[optB88-vdW//rev-vdW-DF2] AlH(CH3)2* → Al(CH3)2* + H* step on Al/Ni-terminated NiAl(110) carrying 1.2 preadsorbed N,N'-diisopropylacetamidinate (iPr-amd) ligands per nm², 1.64 nm² cell, iPr-amd: N,N'-diisopropylacetamidinate (remark: the same calculation in rev-vdW-DF2 missed its lab check on clean surfaces' barriers; the clean surface's cell may differ in width): change in transition-state energy from the clean surface, with both energies relative to the gas = -0.03 eV
[rev-vdW-DF2] gaseous Bi(C10H21O)3 (C10H21O has SMILES CC(C)C([O-])(C(C)C)C(C)C), from the crystal with space group P21/c, 4 formula units per primitive cell: total dipole moment = 2.72 D, mean bond length ⟨d(Bi–O)⟩ = 2.098 Å
[HSE06-D3(BJ)//r2SCAN+rVV10] YF3(010) plus one YF3 unit, reaction Y* + 3 F* + Al(CH3)3(g) → YF2(CH3)(g) + AlF(CH3)2(g) at the added Y atom (originally bonded to 6 F), 1.66 nm² cell (remark: r2SCAN+rVV10 missed its lab check on which materials etch): overall ΔE per removed atom = 3.91 eV
[HSE06 on r2SCAN geometries] In-Ga-Zn oxide (amorphous, 1:4:1 metal atomic ratio), Zn atom (bonded to 4 O; to 5 O without the defect; 3.86 Å from the defect) at an O vacancy (charge +2; the missing O was bonded to 3 Ga; nearest metals Ga at 2.3 Å, Ga at 2.3 Å, Ga at 2.9 Å, Zn at 3.0 Å and Ga at 3.0 Å) (remark: such values missed their lab check; a learned potential made the glass; includes a lasting rearrangement of the glass): electric quadrupole interaction constant C_Q(⁶⁷Zn) = 17.4 MHz
[DFT-HSE06] a Ga dangling bond (backed by two As and one O) near the interface of Al2O3 on Ga-terminated GaAs(001), 0.8 Å into the GaAs from interface 1, the upper cation-terminated (001) face of GaAs against Al2O3, total charge 0, reaction: among the atoms of Ga-H + HF, a step that breaks Ga-H, Al-O, Al-O, O-Al and F-H and forms Ga-O, O-Al, O-Al, Al-F, Al-F, Al-O, Al-O and H-H (remark: one path at one site in one model; a more direct path may be much lower; a doubtful saddle; no saddle lies above both ends; the products have a lower arrangement; not checked against measurements): back-reaction barrier, Eb,rev = 1.22 eV
[HSE06 at r2SCAN's lattice] wurtzite AlN [P63mc], S on N's site next to interstitial N, charge 0, Cs symmetry, local vibrational mode: the highest of 2, shared by the defect's S and N (remark: may lie within the host's longitudinal optical band): harmonic wavenumber for a supercell of 72 lattice sites with single-k-point sampling = 958 cm^-1
[DFT-HSE06] HfO2 [No. 29], scandium replacing hafnium, charge 0, spin 1/2, about C1 symmetry, nucleus: O with 3 Hf at 2.04 to 2.16 Å, 2.74 Å from the atom with the most spin (remark: a lower, rearranged state exists; the electron may be partly the host's own): integrated p spin density inside the atomic PAW sphere = 0.023 electrons
[DD-r2SCAN] beta-Si3N4, germanium replacing silicon paired with germanium replacing silicon, net spin 1 μB at charge -1 and 0 μB at charge -2, in a metastable form at charge -1 (remark: it has rearranged away from the named sites; one charge is never the lowest (negative U)): mass-weighted displacement ΔQ between charge states -1 and -2 = 4.21 amu^½ Å, largest single-atom relaxation between charge states -1 and -2 = 0.47 Å
[r2SCAN+rVV10] (101) surface of α-cristobalite SiO2 with 4.9 Q³ silanols per nm², reaction B-O-H* + Ti(OMe)4 → B-O-Ti(OMe)3* + MeOH (next cycle's ligand exchange; following O-H* + BCl3 → O-BCl2* + HCl and then O-BCl2* + H2O → O-BCl(OH)* + HCl and then O-BCl(OH)* + H2O → O-B(OH)2* + HCl; the grafted B is bonded to one O of the surface), 1.63 nm² cell (remark: not checked against measurements): reactant adsorption energy (negative if bound) = -1.22 eV, final-state energy with the by-product desorbed, referenced to the isolated reactants = -0.45 eV, E(adsorbed products before desorption) − E(separated reactants) = -1.22 eV, ΔE for desorption of the volatile product = 0.77 eV
[HSE06 on r2SCAN geometries] amorphous indium gallium oxide with an atomic In:Ga ratio of 1:1, O atom (neighbours Ga at 1.87 Å (which has 4 O), Ga at 1.97 Å (4 O), In at 2.29 Å (5 O), In at 2.54 Å (6 O); 3.96 Å from the defect) at an O vacancy holding one H (charge 0; as H on metal; the missing O was bonded to 3 In and 1 Ga; nearest metals Ga at 1.7 Å, In at 2.2 Å, In at 2.7 Å, In at 2.8 Å and Ga at 3.5 Å) (remark: not checked against measurements; a learned potential made the glass; this form is never the stable one in HSE06): oxygen-17 isotropic hyperfine coupling (HFC) = -79.0 MHz, ¹⁷O hyperfine coupling Axx (smallest-magnitude principal value) = -65.0 MHz, principal value of A(¹⁷O) with the second-largest magnitude = -66.0 MHz, principal ¹⁷O hyperfine coupling constant of largest magnitude = -105 MHz
[r2SCAN+rVV10 on r2SCAN geometries] bare silicon (100) with p(2×2) dimer buckling, one impact of a neutral 25 eV N atom, incident along the normal, on a line that passes 1.79 Å from Si at the top and 0.84 Å from Si 1.4 Å below the top, slab at 0 K (remark: not checked against measurements; not converged with the k-mesh; one trajectory, not a mean): permanent energy change from the N impact (relaxed slab with the N and any ejected species at rest, vs. untouched slab and free projectile) = 1.31 eV
[HISS] zincblende GaP [No. 216], osmium replacing gallium, net spin 1 μB at charge 0 and 2 μB at charge -1 (remark: the spin is unsure; such values missed their lab check): vertical photoluminescence energy for electron capture at charge 0 = 0.67 eV, vertical defect-to-conduction-band transition energy, initial charge -1 = 1.06 eV, vertical optical emission energy, defect to valence band, charge -1 before capture = 1.48 eV, vertical absorption energy for exciting a valence band electron to the defect at charge 0 = 1.87 eV
[DFT-HSE06] theta-Al2O3, aluminum vacancy paired with nitrogen replacing oxygen, charge -1, spin 1/2, on the Al site with 4 O at a mean 1.77 Å and the O site with 3 Al at a mean 1.79 Å, about C1 symmetry, nucleus: O with 4 Al at 1.78 to 2.03 Å, 2.89 Å from the atom with the most spin (remark: this charge is never the stable one): ¹⁷O isotropic hyperfine coupling constant = -4.51 MHz, ¹⁷O dipolar hyperfine coupling T (A∥ = a_iso + 2T) = -1.68 MHz, oxygen-17 quadrupole coupling constant (QCC) = -1.13 MHz, nuclear quadrupole coupling asymmetry η = 0.41, spin density integrated over the atom's Voronoi cell = 0.009 electrons, atomic s spin population ρs (PAW sphere) = 0.001 electrons
[HSE06-D3(BJ)//r2SCAN+rVV10] fluorinated wz-ZnO(10-10), 11.9 F nm⁻², ligand transfer F* + TiBr4 → Br* + TiFBr3, which hands Br to a top Zn atom (originally bonded to 4 F and 1 O), 1.34 nm² cell (remark: r2SCAN+rVV10 missed its lab check on barriers; a higher saddle may lie on the way; a ligand has nearly transferred in the adsorbed state; a lower path may exist; the barrier may be largely the molecule's release from another site; the surface is metastable, as it has a lower form): barrier height measured from the adsorbed state = 0.85 eV, overall activation barrier including product desorption (maximum energy increase from any state to a subsequent one) = 0.85 eV
[ωB97M-V/SMD//B3LYP-D4] Sn–O bond cleavage in Sn(OH)3-OSn(OH)3 (a cluster model of SnO2) by HF in aqueous solution, 1 further explicit water, etchant at 1 mol/L, a path on which the metal first binds the new group (remark: this method missed its lab check; includes the metal's uptake of water; the metal may hold too few waters; forms with a further bridge, which can be much lower, were left out): ΔG of the product complex vs. separated reactants (25 °C) = -33.7 kJ/mol
[DFT-r2SCAN] Si dangling bond (backed by two N and one O) with an added NH2 near the Si4O5N2/Si(001) interface, 4.1 Å into the amorphous Si4O5N2 from interface 1 (remark: one site in one model; the site was built around H, so may be tight; a lower structure may be missing; the passivant also bonds to other atoms; not checked against measurements): reaction energy for passivation exchanging atoms with gas-phase N2 and H2, Fermi level at mid-gap of Si, exothermic negative = -1.29 eV, reaction energy for passivation by NH3 with release of 1/2 H2 (EF at Si mid-gap, negative = exothermic) = -0.30 eV